First-principles data

## amorphous HfO2 with 6.7 OH per nm², reaction O-H* + Hf(NMe2)4 → O-Hf(NMe2)3* + HNMe2 (Hf(NMe2)4 = tetrakis(dimethylamido)hafnium) at a full inhibitor layer of 1,2-ethanedithiol (bound by ethanedithiol + OH* → C2H5S2* + H2O; 3.3 per nm²), less one molecule per cell,, 1.19 nm² cell
optB88-vdW//r2SCAN+rVV10 results
remark: not checked against measurements; one patch of a glass that a learned potential made
reaction energy from the separated reactants to the adsorbed products: -1.76 eV
energy of the separated products relative to the separated reactants: -1.61 eV

## clean TiN (100) facet, reaction [C4H11O3Si]* + Mo(CO)6 → [C4H11O3Si]Mo(CO)5* + CO at a full inhibitor layer of butyltrihydroxysilane (bound by Si(nBu)(OH)3 → SiC4H11O3* + ½ H2; 5.6 per nm²), less one molecule per cell,, 1.78 nm² cell
rev-vdW-DF2//r2SCAN+rVV10 results
remark: not checked against measurements; a higher saddle may lie on the way; a structure isn't fully relaxed; from a constrained structure, not a true saddle; its electronic state is in doubt
activation barrier from the adsorbed state: 3.19 eV

## dried amorphous SiO2, with strained, exposed Si and 1.4 free OH per nm², reaction C6H6N* + H2 → aniline + H* at a full inhibitor layer of aniline (bound by aniline → C6H6N* + H*; 1.4 per nm²), 1.45 nm² cell
HSE06-D3(BJ)//r2SCAN+rVV10 results
remark: r2SCAN+rVV10 missed its lab check on layers' densities and losses; a higher saddle may lie on the way; a lower path may exist; one patch of a glass that a learned potential made; the slab has a lower form
activation barrier from the adsorbed state: 2.31 eV
transition-state level, with the zero of energy at the separated reactants: 2.23 eV

## bare Ru(0001) surface, reaction Ru(EtCp)2 → C14H17Ru* + H* (by C-H scission; Ru(EtCp)2 = bis(ethylcyclopentadienyl)ruthenium) at a full inhibitor layer of butylsilane (bound by SiH3(nBu) → SiC4H10* + H2; 6.3 per nm²), 1.57 nm² cell
r2SCAN+rVV10 results
remark: not checked against measurements; a surface atom is drawn up, over an unknown barrier; from a constrained structure, not a true saddle; the reference layer relaxed to a lower form
transition-state level, with the zero of energy at the separated reactants: 6.13 eV
activation barrier from the adsorbed state: 6.81 eV
ΔE‡ shift of the TS level by the inhibitor (inhibited − uninhibited, best site on each): 8.42 eV

## bare W(110) surface, reaction WF6 → WF5* + F* at a full inhibitor layer of butanethiol (bound by BuSH → C4H9S* + ½ H2; 6.1 per nm²), less one molecule per cell,, 1.48 nm² cell
rev-vdW-DF2//r2SCAN+rVV10 results
remark: not checked against measurements; a lower path may exist; the inhibitors move aside, over an unknown barrier; the reference layer relaxed to a lower form; the top may be a constrained point on the way into the layer
transition-state level, with the zero of energy at the separated reactants: -0.46 eV
ΔE‡ shift of the TS level by the inhibitor (inhibited − uninhibited, best site on each): 1.11 eV

## bare Cu(111) surface, reaction SiH3(NSi2H6) → SiH2(NSi2H6)* + H* at a full inhibitor layer of aniline (bound by aniline → C6H6N* + ½ H2; 5.4 per nm²), less one molecule per cell,, 1.48 nm² cell, gas at 10 Pa
transition-state theory on rev-vdW-DF2//r2SCAN+rVV10 results
remark: not checked against measurements; an unconfirmed saddle; the top may be a constrained point on the way into the layer; with estimated vibrations
activation energy of the reaction from the adsorbed state, from the local Arrhenius slope at 250 °C: 0.59 eV
decadic logarithm of the rate coefficient in s⁻¹ for reaction out of the adsorbed state at 250 °C: 4.3
log10 k_r (reverse reaction, k_r in s⁻¹) at 250 °C: 9.2
log10 of the probability of reaction per gas-surface collision at 250 °C: -9.8